Calculated properties

Crystal; Space group; Case; Method; Mean density of states in a window of roughly ±0.4 eV centred on E_F [states/eV per atom]
HfPtAl; P31m; neutral Pt vacancy (next to 6 Al and 3 Hf), 27-atom cell; r²SCAN; 0.433
Ag3Al5; P2/m; neutral antisite Ag on the Al sublattice (Ag_Al) (next to 4 Ag and 8 Al), 32-atom host supercell; HSE12s; 0.276
HfZrTa2Te8; P-3m1; -; rVV10; 0.502
TaNb2Ge6; C222; -; r²SCAN; 0.324